| Compound | System | Functional | Remark | Result |
|---|---|---|---|---|
| PbTiO3(001) thin-film capacitor (polar tetragonal P4mm phase) with Ir-terminated IrAl(001) electrodes at zero bias (short circuit) | 16 cation planes thick, ending in TiO2 below and PbO above, CsCl-type IrAl strained to fit the film, abrupt single-domain model, polarized away from the top interface, at the interface that the polarization points toward | r2SCAN+rVV10 | not checked against measurements; the electrode is strained by up to 8.3% | distance from the film's outermost cations to the electrode's first plane 1.88 Å; buckling of the electrode's first plane 0.01 Å; Bader charge of the nearer half of the electrode -1.00 e/nm²; mean Bader charge of the film's outermost O -1.18 e; greatest height of the film's O beyond its outermost cations -0.28 Å |
| ferroelectric Pca2_1 Hf0.5Zr0.5O2(001) film sandwiched between W(110) electrodes under short-circuit conditions | 8 cation planes thick, ordered alloy, bcc W strained to fit the film, abrupt single-domain model, polarization counted from cubic fluorite, with 1/2 N added for each outermost cation at its top interface, polarized toward the top interface, at the interface that the polarization points away from | r2SCAN+rVV10 | not checked against measurements | distance from the film's outermost cations to the electrode's first plane 2.80 Å; buckling of the electrode's first plane 0.23 Å; Bader charge of the nearer half of the electrode 3.27 e/nm²; mean Bader charge of the film's outermost O -1.25 e; greatest height of the film's O beyond its outermost cations 1.49 Å |
| capacitor at V = 0 (film: wurtzite Al0.67Sc0.33N (0001), both electrodes: TiN (111) with N termination) | monodomain film with 8 cation planes and abrupt contacts, minority cation ordered in zigzag chains, mismatch taken up by straining the rocksalt TiN, contact at the head end of P | r2SCAN+rVV10 | not checked against measurements; the electrode is strained by up to 5.6% | distance from the film's outermost cations to the electrode's first plane 1.95 Å; buckling of the electrode's first plane 0.04 Å; Bader charge of the nearer half of the electrode -5.64 e/nm²; mean Bader charge of the film's outermost N -2.19 e; greatest height of the film's N beyond its outermost cations -0.55 Å |
| (001)-oriented SrRuO3/P4mm-PbTiO3/SrRuO3 heterostructure with SrO-terminated electrodes under short-circuit boundary conditions | 17 cation planes thick, ending in TiO2, cubic perovskite SrRuO3 strained to fit the film, abrupt single-domain model, with Hf in place of all the outermost cations at its top interface, polarized toward the top interface, at the interface that the polarization points away from | r2SCAN+rVV10 | not checked against measurements | distance from the film's outermost cations to the electrode's first plane 2.07 Å; buckling of the electrode's first plane 0.24 Å; Bader charge of the nearer half of the electrode 2.40 e/nm²; mean Bader charge of the film's outermost O -1.29 e; greatest height of the film's O beyond its outermost cations 0.23 Å |